DFT results

DFT (PBEsol) gives the gallium aluminum phosphide GaAl<sub>2</sub>P<sub>3</sub> in Imm2, No. 44 (-1% strain applied along the [100] axis) an atomic volume of 20.2 A^3/atom. SOGGA predicts that the Y-Hf-Ga compound YHfGa<sub>6</sub> in P4/mmm, No. 123 has an E<sub>form</sub> of -0.54 eV per atom. HSE06 hybrid DFT predicts that the Hf-Ru-Au compound Hf<sub>2</sub>RuAu in Fm-3m, No. 225 has a theoretical VBM–CBM gap of 0.00 eV. r2SCAN meta-GGA predicts that Be<sub>2</sub>PN<sub>3</sub> in Cmc2<sub>1</sub>, No. 36 (at a pressure of 10 GPa) has a wavenumber of the lowest-lying optical phonon at the Brillouin zone centre (negative if imaginary) of 333.3 cm-1, a ⟨ε<sub>∞</sub>⟩ of 4.329 and a directionally averaged long-wavelength refractive index of 2.081. DD-RSH-CAM+SOC gives the barium copper silver oxide Ba<sub>2</sub>Cu<sub>3</sub>AgO<sub>4</sub> in C2/m, No. 12 (+2% strain applied along the [010] axis) a theoretical minimum vertical band gap of 3.563 eV. DFT-LDA gives Mg4HgSTe4 in R3m an atomic volume of 31.0 A^3/atom. r2SCAN meta-GGA predicts that the Ti-Mn-Fe compound Ti<sub>3</sub>MnFe<sub>2</sub> in P4/mmm, No. 123 (at a pressure of 2 GPa) has a N(E) within ~0.2 eV of E<sub>F</sub> of 0.403 states/eV per atom, a DOS spin polarization near E<sub>F</sub> of -54.33 % and a maximum local spin moment of 1.327 Bohr magnetons. TASK predicts that the silver copper fluoride AgCuF<sub>6</sub> in R-3, No. 148 (under biaxial strain of +2.4% in the (11-20) plane, other dimensions fixed) has a maximum local spin moment of 0.904 Bohr magnetons. HSE06 hybrid DFT predicts that the Ta-Pt compound TaPt in P4/nmm, No. 129 ((100) in-plane biaxial strain of -3%) has a theoretical VBM–CBM gap of 0.00 eV. When unstrained TaPt (phase not stated) is measured, the band gap is 0 eV (a metal, no gap). r2SCAN meta-GGA gives Cd2Mg3ZnS6 in Cm an E<sub>form</sub> of -1.27 eV per atom. r2SCAN meta-GGA predicts that the indium aluminum phosphide In<sub>4</sub>AlP<sub>5</sub> in R3m, No. 160 has an E<sub>form</sub> of -0.43 eV per atom. r2SCAN+SOC gives the Fe-Co-Pt compound FeCo<sub>2</sub>Pt in P4/mmm, No. 123 a magnetic moment per atom of 1.79 μB/atom. BEEF-vdW gives Bi3O4I in P4/mmm an E<sub>form</sub> of -1.24 eV per atom. optPBE-vdW predicts that the Ti-Pt-Al compound Ti<sub>6</sub>PtAl in Pm-3, No. 200 has an atomic volume of 16.4 A^3/atom. B1WC predicts that ZnHfO3 in R-3 has a theoretical minimum vertical band gap of 5.708 eV. GAM predicts that the V-Rh-Ni compound VRh<sub>2</sub>Ni in P4/mmm, No. 123 has a theoretical VBM–CBM gap of 0.00 eV. HSE06 hybrid DFT predicts that the magnesium mercury sulfide Mg<sub>3</sub>HgS<sub>4</sub> in Cmmm, No. 65 has an atomic volume of 18.5 A^3/atom. PET-OMAD-S (machine-learned potential) gives the lanthanum yttrium selenide LaYSe<sub>2</sub> in P4/mmm, No. 123 a Voigt–Reuss–Hill shear modulus of 22.83 GPa, a Hill-averaged Young's modulus of 62.43 GPa, a frequency of the highest optical mode at Γ in the computed cell of 205.0 cm-1, a mixing enthalpy with respect to Fm-3m LaSe and Fm-3m YSe of 31.26 meV/atom and a Poisson's ratio (Voigt–Reuss–Hill average) of 0.367. HSE06 hybrid DFT gives the yttrium nickel telluride Y<sub>2</sub>Ni<sub>2</sub>Te in P-6m2, No. 187 a N(E) within ~0.2 eV of E<sub>F</sub> of 0.669 states/eV per atom, a Voigt–Reuss–Hill shear modulus of 19.12 GPa, a Hill-averaged Young's modulus of 53.09 GPa, an elastic constant C<sub>11</sub> of 109.5 GPa, an elastic constant C<sub>12</sub> of 67.27 GPa and an elastic constant C<sub>13</sub> of 57.66 GPa. GLLB-SC predicts that Ruddlesden-Popper Ba2SnO4 in I4/mmm (+4.5% shear strain between [001] and [100]) has a theoretical minimum vertical band gap of 5.659 eV. vdW-DF3-opt2 gives the tantalum nickel silicide TaNi<sub>6</sub>Si<sub>4</sub> in P-6m2, No. 187 an atomic volume of 11.9 A^3/atom. OFR2 predicts that Ca2Au2AsBi in P3m1 has a N(E) within ~0.2 eV of E<sub>F</sub> of 0.085 states/eV per atom. DFT (PBEsol) predicts that GaAl<sub>2</sub>AsP<sub>2</sub> in Cm, No. 8 (remark: doubtful) has an electron effective mass m* of 0.33 m0. BEEF-vdW predicts that AgZnSO<sub>4</sub>F in C2/c, No. 15 has a theoretical minimum vertical band gap of 2.597 eV.